Computed values

| compound | symmetry | case | functional | remark | result |
|---|---|---|---|---|---|
| InSe3 | P1 | - | r²SCAN+D3(BJ) | - | volume 29.0 Å³ per atom |
| ZnSr2Ba | P4mm | - | PBEsol | - | lowest optical phonon at the zone centre (negative if imaginary) 49.97 cm⁻¹ |
| (10-10)-oriented In4Ag2PdBa surface | R-3m | 6.7 Å film | HSEsol | - | work function 3.73 eV |
| (100)-oriented SnNiCuAg surface | Ama2 | 8.7 Å film | HSE06 | doubtful: it includes the strain energy of another functional's geometry | surface energy 0.97 J/m² |
| LaAuZnAs2 | P3m1 | - | vdW-DF2 | doubtful: it includes the strain energy of another functional's geometry | energy of formation -0.54 eV per atom |
| Ni3PdMn | C2 | - | BEEF-vdW | - | density of states within about 0.4 eV of the Fermi level 1.108 states/eV per atom; spin polarisation near the Fermi level -42.48 %; largest spin moment on one atom 3.494 μB |
| (001)-oriented FePSe surface | P2_1/c | 10.6 Å film | r²SCAN+rVV10 | - | surface energy 0.90 J/m² |
| MnMg2Cl6 | C2/m | - | HISS | - | largest spin moment on one atom 4.638 μB |
| Zn2TiSnO6 | R3 | - | PBEsol | - | elastic Debye temperature 552.1 K |
| GaCaLiN2 | P2_1/c | - | r²SCAN+D4 | - | computed smallest direct gap 2.859 eV |
| NbZrHf2N4 | R-3m | - | r2SCAN | - | lattice constant a 3.186 Å; lattice constant c 31.44 Å; density 10.76 g/cm³; mean distance to the nearest neighbour 2.240 Å; shortest distance between two atoms 2.219 Å |
| NpNa4O5 | I4/m | F replacing O (FO) (6-fold site), 1 in 15 | r2SCAN | doubtful | computed widest gap near the Fermi level 1.561 eV |